Calculated properties

According to r2SCAN, a cerium dopant on a dysprosium site (Ce$_\text{Dy}$) in bixbyite dysprosium sesquioxide (on the 8a site with 6 O neighbours at a mean 2.28 Å) has a Bader charge of the Ce atom (defect charge +1) of 2.35 e, a Bader charge of the Ce atom (defect charge 0) of 2.08 e and a Bader charge of the Ce atom (defect charge -1) of 1.74 e.

According to r2SCAN, a cerium dopant on a magnesium site (Ce$_\text{Mg}$) in ordered Mg$_{0.5}$Zn$_{0.5}$O (Pmc2$_1$, No. 26) (an ordered alloy) has a Bader charge of the Ce atom (defect charge +2) of 2.31 e and a Bader charge of the Ce atom (defect charge +1) of 2.02 e.